First-principles data

rhombohedral Bi2Se3 (R-3m), S substituting for Se (6-fold site), 1 in 21 by HSE06+D3(BJ) → calculated maximum gap around the Fermi energy 0.581 eV, calculated energy gap between occupied and unoccupied states 0.581 eV [measured: undoped Bi2Se3 (tetradymite type, R-3m): band gap 0.28 eV]
trigonal ordered In0.75Ga0.25Te0.5Se0.5 (P3m1) by HSE06+D3(BJ) → calculated maximum gap around the Fermi energy 0.589 eV, calculated energy gap between occupied and unoccupied states 0.589 eV
Mg3ZnS4 (P-43m) by M06-HF → calculated maximum gap around the Fermi energy 8.451 eV, calculated energy gap between occupied and unoccupied states 8.451 eV
In2Al5P3As4 (R3m), Sb substituting for As (site 3 of 4), 1 in 12 by rev-vdW-DF2 → calculated maximum gap around the Fermi energy 1.302 eV, calculated energy gap between occupied and unoccupied states 1.302 eV
tetragonal Cs3H2F (I4/mmm) by hybrid DFT (HSE06) → calculated maximum gap around the Fermi energy 3.623 eV, calculated energy gap between occupied and unoccupied states 3.623 eV
triclinic ZnCd2S2Se (P1), Hg_Cd (site 4 of 4), substituted fraction x = 1/8 by vdW-DF3-opt1 → calculated maximum gap around the Fermi energy 0.489 eV, calculated energy gap between occupied and unoccupied states 0.489 eV
LiCl2 (P-1), Na substituting for Li, 1 in 8 by hybrid DFT (HSE06) (remark: doubtful: it relaxed to a cell whose proportions differ from the given one's by over 8%) → calculated maximum gap around the Fermi energy 4.190 eV, calculated energy gap between occupied and unoccupied states 4.190 eV
trigonal Nb2SrBa3O9 (P-3m1), Au_Nb, substituted fraction x = 1/4 by B3PW91 → calculated maximum gap around the Fermi energy 3.888 eV, calculated energy gap between occupied and unoccupied states 3.888 eV
CaSr2I6, Te_I (next to 2 Ca and 1 Sr) in a sheet, substituted fraction x = 1/18 by r2SCAN+rVV10 → calculated maximum gap around the Fermi energy 2.702 eV, calculated energy gap between occupied and unoccupied states 1.094 eV
B2NP (Pmc21) by DFT (PBEsol) → calculated maximum gap around the Fermi energy 0.701 eV, calculated energy gap between occupied and unoccupied states 0.701 eV
tetragonal Na2CsSbSe4 (I-42m), P_Se, substituted fraction x = 1/16 by hybrid DFT (HSE06) → calculated maximum gap around the Fermi energy 1.485 eV, calculated energy gap between occupied and unoccupied states 1.485 eV, total magnetization of the cell 1 μ_B, max. atomic spin moment ms 0.507 μ_B
monoclinic ordered PbSnS1.5Se0.5 (Pm), Ge_Sn (next to 4 S and 2 Se), substituted fraction x = 1/8 by B1WC (remark: doubtful) → calculated maximum gap around the Fermi energy 0.391 eV, calculated energy gap between occupied and unoccupied states 0.391 eV
GaAlBN3 (P21), neutral Al vacancy, 36-atom cell by CAM-B3LYP (remark: doubtful) → calculated maximum gap around the Fermi energy 3.011 eV
monoclinic AuCsSe2S (C2/c) by hybrid DFT (HSE06) → calculated maximum gap around the Fermi energy 2.548 eV, calculated energy gap between occupied and unoccupied states 2.548 eV
Ga2AlB2As5 (R3m), Sn substituting for Ga (site 2 of 2), 1 in 6 by hybrid DFT (HSE06) → calculated maximum gap around the Fermi energy 0.637 eV, calculated energy gap between occupied and unoccupied states 0.000 eV
monoclinic Zn2CdMg3S6 (Cm), neutral Cd_Zn (site 2 of 2), calculated in a cell of 36 atoms by DFT (r2SCAN) → calculated maximum gap around the Fermi energy 2.739 eV, calculated energy gap between occupied and unoccupied states 2.739 eV